Simulation summary

HSE03 predicts that CaLa2Zn (P4/mmm) has a density of states within about 0.4 eV of the Fermi level of 0.922 states/eV per atom. PBEsol predicts that the (110) surface of TaPd (P4/mmm) (5.9 Å film) has a work function of 4.42 eV. r²SCAN gives LaY3PtCu3 (Pmm2) a transverse speed of sound in a polycrystal of 1.670 km/s and an elastic Debye temperature of 198.3 K. HSE12s predicts that ordered In0.5Ga0.5P(110) (Pmc21) (10.3 Å thick film) has a computed band gap of 2.08 eV. Experimentally, bulk In0.5Ga0.5P (alloy, F-43m) has a band gap of 1.9 eV (298 K, direct, random alloy (disordered Ga/In)). PBEsol gives the (110) surface of Nb8Au (I4/mmm) (6.8 Å film) a work function of 4.62 eV. r2SCAN+D3(BJ)-ATM gives the Zr_Ta defect (3-fold site) in hexagonal perovskite Ba5Ta4O15 (1-in-4 replacement) a net spin moment of the cell of 1 μB and a largest spin moment on one atom of 0.305 μB. PBEsol predicts that NaTiAlTaO6 (R3) has a shear modulus (Hill average) of 70.16 GPa, a Young's modulus (Hill average) of 178.4 GPa, a largest spin moment on one atom of 0.554 μB, an energy of mixing from NaAl2TaO6 and NaTi2TaO6 in the R-3 structure of 20.14 meV/atom, a Poisson's ratio (Hill average) of 0.271 and a longitudinal speed of sound in a polycrystal of 6.428 km/s. LDA predicts that TiMnSb(010) (Pnma) (3.8 Å thick film) (remark: doubtful) has a net magnetic moment of 0.67 μB/atom.